Computed values

1. hydroxylated α-cristobalite SiO₂(101) (single silanols, 4.9 OH/nm²), reaction In-O-H* + ZrCl4 → In-O-ZrCl3* + HCl (next cycle's ligand exchange; following O-H* + InMe3 → O-InMe2* + CH4 and then O-InMe2* + H2O → O-InMe(OH)* + CH4 and then O-InMe(OH)* + H2O → O-In(OH)2* + CH4; the grafted In is bonded to one O and one OH of the surface), cell area 1.63 nm²: r2SCAN+rVV10 (remark: the starting surface has a lower form; so low a frequency is only rough) lower bound on the imaginary frequency of the transition state 120 1/cm
2. am-HfO₂ with a surface F concentration of 6.7 at./nm², F atom (bonded to C; one of 6 alike) of intact adsorbed hexafluoroacetylacetone (enol), surface concentration Γ = 0.84 nm⁻²: PBEsol ΔSCF on r2SCAN+rVV10 geometries (remark: not checked against measurements; one small patch, and a learned potential made the glass; the surface is metastable, as it has a lower form; a bond of the surface opens) ΔEB(F 1s) vs. F bonded to C in gas-phase Hhfac, mean of 6 alike atoms -0.92 eV